DFT results

TiTaRuCo3 in R3m by HSEsol -> D(E) averaged from about 0.4 eV below to about 0.4 eV above EF 0.844 states/eV per atom